DFT results

As measured, undoped ZnSe0.5Te0.5 (alloy, F-43m) has a band gap of 2.12 eV. PBEsol gives the neutral $\mathrm{V_{Te}}$ defect (site 1 of 3) in Zn$_2$SeTe in Cm (36-atom cell) a calculated widest DOS gap near the Fermi level E$_F$ of 1.054 eV and a calculated gap between the highest occupied and lowest unoccupied levels of 1.054 eV.
PBEsol predicts that a neutral C interstitial in Zr4InSiC2 in P-6m2 (32-atom supercell) has a DOS within ~0.4 eV of E$_F$ of 0.343 states/eV per atom.
LDA gives a neutral Ga vacancy in Ba2Mg6Ga3 in P31m (33-atom cell, from the pure elements) (remark: doubtful: it includes the strain energy of another functional's geometry) a defect formation energy of 1.12 eV.
MACE-MPA-0 (machine-learned potential) predicts that the Ti-Ru-Sn compound Ti$_3$Ru$_2$Sn$_3$ in P$\bar{6}$2m has a ΔH$_f$ of -0.40 eV atom⁻¹.
HSE12s gives the neutral $\mathrm{Cu_{Al}}$ defect in CuAlGe (copper aluminum germanide) in F$\bar{4}$3m (24-atom cell) a DOS within ~0.4 eV of E$_F$ of 0.243 states/eV per atom.
HSE06+D3(BJ) gives the $\mathrm{Te_{Cl}}$ defect (site 6 of 6) in AlICl$_6$ in P2$_1$ (1 in 24) a calculated widest DOS gap near the Fermi level E$_F$ of 1.760 eV, a calculated gap between the highest occupied and lowest unoccupied levels of 1.760 eV, a total magnetic moment per cell of 1 μB and a highest spin moment of any atom of 0.508 μB.
PBEsol gives the $\mathrm{K_{Sr}}$ defect (3-fold site) in Sr$_7$H$_{12}$Cl$_2$ in P$\bar{6}$ (1 in 14) a substitution energy E$_{sub}$ of 3.48 eV.
PET-OMat-S (machine-learned potential) gives MgCd$_3$STe$_3$ in R3m a softest optical mode frequency at q = 0 (negative if unstable) of 23.21 cm-1.
HSE06+D3(BJ) predicts that the $\mathrm{In_{Nb}}$ defect in 2H-niobium disulphide in P6$_3$/mmc (1 in 8) has a DOS within ~0.4 eV of E$_F$ of 0.355 states/eV per atom.
r2SCAN gives Y$_2$GaSnGe (yttrium gallium tin germanide) in Cm a DOS within ~0.4 eV of E$_F$ of 0.463 states/eV per atom, an isotropic shear modulus μ (Hill approximation) of 36.53 GPa, a Young's modulus (Voigt–Reuss–Hill average) of 93.91 GPa, an enthalpy of mixing ΔH$_{mix}$ from the Immm end members Y$_2$GaGe$_2$ and Y$_2$GaSn$_2$ of 20.86 meV/atom, a Voigt-Reuss-Hill Poisson ratio ν$_{VRH}$ of 0.285 and a polycrystalline longitudinal elastic wave velocity v$_l$ of 4.433 km/s.
HSE06 gives the neutral $\mathrm{V_{Bi}}$ defect (6-fold site) in a sheet of Bi$_2$Te$_3$ (bismuth(III) telluride) (30-atom cell) (remark: doubtful) a work function Φ of 4.15 eV.
HSEsol gives Hf2Zr2VS10 in C2/m a highest spin moment of any atom of 1.126 μB.